Crystal, Symmetry, Case, Theory, Remark, Result
HfB2, P6/mmm, "Pt migration by the vacancy mechanism, on Hf's site, paired with a vacancy of Hf", r2SCAN meta-GGA, -, "platinum Bader net charge in the minimum-energy state -0.36 e; m_Pt, lowest-energy state 0 Bohr magnetons; relaxation volume in the lowest-energy state -1.2 Å³; shortest Pt-B distance in the lowest-energy state 2.18 Å; shortest Pt-Hf distance in the lowest-energy state 2.82 Å"
bare Cu(111), -, "Pt atom (in C8H13Pt; bonded to 7 C, and to 3 Cu of the surface) of the adsorbed product of the step Pt(MeCp)Me3 → Pt(MeCp)Me2* + Me*, coverage 1.14 per nm²", r2SCAN on r2SCAN+rVV10 geometries, the product may have lower forms, "initial-state Bader charge of Pt (no core hole) 0.16 e; Bader atomic charge q(Pt) in the core-hole final state, hole charge counted 0.22 e; number of electrons gained by the adsorbate on core-hole formation from Bader analysis, which overestimates the charge transfer 0.77"
bare Pt(111), -, "surface Pt atom (bonded to 9 Pt, and to C and Co of the adsorbate; 0.2 Å above the adsorbate-free surface's top heavy atom) beside the adsorbed product of the step Co(C5H5)(CO)* → Co(C5H5)* + CO* (earlier: CoCp(CO)2 dissociates at its bond to CO), coverage 0.94 per nm²", r2SCAN on r2SCAN+rVV10 geometries, the program warned about the relaxation's electronic state; the product may have lower forms, "initial-state Bader charge of Pt (no core hole) -0.04 e; Bader atomic charge q(Pt) in the core-hole final state, hole charge counted 0.03 e"
Pt atom occupying an Ti site in amorphous Ru₅₀Ti₅₀, -, avg. over sites, r2SCAN meta-GGA, a learned potential made the glass, Bader charge of Pt -1.20 e; Bader atomic volume of Pt 20.0 Å³; magnetic moment of Pt 0 Bohr magnetons; nearest-neighbour distance from Pt 2.48 Å